DFT results

MACE-MPA-0 (machine-learned potential) gives Rb2AgBr3Cl [Amm2, orthorhombic] a B0 of 8 GPa.
GLLB-SC gives Si7C [I-42m, tetragonal] (under an applied pressure of 7.5 GPa) a calculated bandgap energy of 0.7 eV.
LDA gives Ba3Sb2 [P-3m1] (on the lattice of Ba3Bi2) (remark: doubtful: the gap is so narrow that the bands may be crossed or inverted) a calculated bandgap energy of 0.1 eV.
HISS+SOC predicts that Ba6MgZnO8 [R32, rhombohedral] has a calculated bandgap energy of 4.1 eV.
GGA-PBEsol predicts that Zr2FeIn [P4/mmm] has a lowest Γ-point phonon frequency excluding acoustic modes (imaginary reported as negative) of 80.62 cm^-1.
GGA-PBEsol predicts that Cd3MoN4 [Pmn2_1, orthorhombic] has an atomic volume of 15 Å^3/atom.
GGA-PBEsol gives NaBiS2 (sodium bismuth sulfide) [R-3m, rhombohedral] an atomic volume of 30 Å^3/atom.
HSE predicts that delta-AuSn [P63/mmc] (+1% uniaxial strain along [0001]) has a calculated bandgap energy of 0.0 eV. Experiment gives unstrained AuSn (B8_1, P63/mmc) a band gap of 0 eV (a metal, no gap).
PET-OMAD-S (machine-learned potential) predicts that BaAl2Se2Te2 [Cccm, orthorhombic] (+2% uniaxial strain parallel to [100]) has an atomic volume of 32 Å^3/atom.
GGA-PBEsol gives YSi2TaO8 [I-4m2] a hole eff. mass (directional harmonic avg.) of 2.419 mₑ, an arithmetic mean of the Voigt and Reuss shear moduli of 98.41 GPa, an E_Hill of 256.2 GPa, an elastic constant C11 of 404.8 GPa and an elastic constant C12 of 60.21 GPa.
r²SCAN predicts that MgCa3O4 [Pmmm, orthorhombic] has a calculated bandgap energy of 4.5 eV.
r²SCAN gives AgCu2SbO4 [I-42m] (remark: doubtful: it relaxed to a cell whose proportions differ from the given one's by over 8%) a lowest Γ-point phonon frequency excluding acoustic modes (imaginary reported as negative) of -86.24 cm^-1.
GGA-PBEsol gives PtAg5 [P4/mmm, tetragonal] a resistivity ρ at 300 K of 3 μΩ cm.
r²SCAN predicts that TaPt2 [Immm, orthorhombic] (under an applied pressure of 6 GPa) has a DOS within ~0.2 eV of EF of 0.480 states/eV per atom and a mean carrier speed at the Fermi energy of 6.550 10⁵ m/s.
GGA-PBEsol gives MgPt6Ag [Fm-3m, cubic] an arithmetic mean of the Voigt and Reuss shear moduli of 73.71 GPa, an E_Hill of 199.4 GPa, an elastic constant C11 of 289.5 GPa, an elastic constant C12 of 193.3 GPa, an elastic constant C44 of 98.15 GPa and a Poisson's ratio from the Hill-averaged bulk and shear moduli of 0.353.
rVV10 gives SrMgAl4 [P6/mmm] (+2% uniaxial strain along [11-20]) a DOS within ~0.2 eV of EF of 0.521 states/eV per atom.